DFT results

Calculations on B3PAs2 in Imm2 with PET-MAD-S 1.6 (machine-learned potential) yield a lowest optical phonon frequency at Γ (imaginary shown as negative) of 183.8 1/cm. Calculations on InAg in P4/mmm ((001) biaxial strain, ε = +2.4%) with PET-OMat-S (machine-learned potential) yield a lowest optical phonon frequency at Γ (imaginary shown as negative) of 69.72 1/cm. With PET-OMAD-S (machine-learned potential), we obtain for HfTiSi in P63/mmc ((0001) biaxial strain, ε = +1.2%) a lowest optical phonon frequency at Γ (imaginary shown as negative) of 108.8 1/cm. Calculations on CdHg4S5 in I-4m2 with DFT (PBE) yield a lowest optical phonon frequency at Γ (imaginary shown as negative) of 23.95 1/cm.